According to r2SCAN's bands fitted to HSE06's (with spin-orbit coupling), Mg3ZnSe4 in #31 (temperature: 900, bands: hse06, carriers: holes, doping: 19) has a band gap of the bands used, in HSE06 with spin-orbit coupling of 3.26 eV. According to r2SCAN's bands fitted to HSE06's (with spin-orbit coupling), Mg2SeS in #115 has a band gap of the bands used, in HSE06 with spin-orbit coupling of 3.72 eV. According to r2SCAN's bands fitted to HSE06's (with spin-orbit coupling), AgCd2GaTe4 in #121 (temperature: 900, bands: hse06, carriers: holes, doping: 19) has a band gap of the bands used, in HSE06 with spin-orbit coupling of 1.31 eV. At the r2SCAN's bands fitted to HSE06's (with spin-orbit coupling) level, AgGaGeS4 in #1 shows a band gap of the bands used, in HSE06 with spin-orbit coupling of 2.64 eV. At the r2SCAN's bands fitted to HSE06's (with spin-orbit coupling) level, chalcopyrite CuGaTe2 shows a band gap of the bands used, in HSE06 with spin-orbit coupling of 1.17 eV. At the r2SCAN's bands fitted to HSE06's (with spin-orbit coupling) level, Bi2O2Se in #139 shows a band gap of the bands used, in HSE06 with spin-orbit coupling of 0.82 eV. According to r2SCAN's bands fitted to HSE06's (with spin-orbit coupling), SrIn2N2 in #166 has a band gap of the bands used, in HSE06 with spin-orbit coupling of 1.07 eV. According to r2SCAN's bands fitted to HSE06's (with spin-orbit coupling), KAlSb4 in #62 has a band gap of the bands used, in HSE06 with spin-orbit coupling of 0.70 eV. According to r2SCAN's bands fitted to HSE06's (with spin-orbit coupling), Ga2GeTe in #122 has a band gap of the bands used, in HSE06 with spin-orbit coupling of 0.83 eV. According to r2SCAN's bands fitted to HSE06's (with spin-orbit coupling), ZnSiAs2 in #115 has a band gap of the bands used, in HSE06 with spin-orbit coupling of 0.76 eV. At the r2SCAN's bands fitted to HSE06's (with spin-orbit coupling) level, chalcopyrite MgSnAs2 shows a band gap of the bands used, in HSE06 with spin-orbit coupling of 1.43 eV. At the r2SCAN's bands fitted to HSE06's (with spin-orbit coupling) level, Bi4SnTe7 in P-3m1 shows a band gap of the bands used, in HSE06 with spin-orbit coupling of 0.11 eV. At the r2SCAN's bands fitted to HSE06's (with spin-orbit coupling) level, rutile GeO2 shows a band gap of the bands used, in HSE06 with spin-orbit coupling of 3.82 eV. At the r2SCAN's bands fitted to HSE06's (with spin-orbit coupling) level, Ag2HgGeTe3S in Cm shows a band gap of the bands used, in HSE06 with spin-orbit coupling of 0.64 eV. At the r2SCAN's bands fitted to HSE06's (with spin-orbit coupling) level, chalcopyrite BeGeP2 shows a band gap of the bands used, in HSE06 with spin-orbit coupling of 1.48 eV. According to r2SCAN's bands fitted to HSE06's (with spin-orbit coupling), BaYAgTe3 in #63 has a band gap of the bands used, in HSE06 with spin-orbit coupling of 1.09 eV.